Compound & Symmetry & Theory & Energy of formation [eV per atom] \\
\hline
BaIn4Sn4 & I4/mmm & r2SCAN+rVV10 & -0.22 \\